## LaOF(100)/monoclinic Ga2O3(100) stack
r2SCAN+rVV10 with HSE06 band edges results
band offset VBM(LaOF) − VBM(Ga2O3): 0.547 eV
band offset CBM(LaOF) − CBM(Ga2O3): 2.77 eV

## beta-quartz GeO2 (P6_222, no. 180)
r2SCAN results
calculated density: 3.55 g/cm3
signed distance to the hull of all other phases (positive above): 134 meV per atom
atomization energy per atom: 4.87 eV/atom
observed: GeO2 (phase not stated): density 4.228 g/cm³ (298 K); GeO2 (rutile, P42/mnm): cohesive energy 340.9 kcal/mol